{"compound": "monoclinic CdTlNaSe2", "space_group": "C2/m, no. 12", "method": "PET-OMAD-S (machine-learned potential)", "lowest optical phonon frequency at Γ (imaginary shown as negative) [cm-1]": 28.03}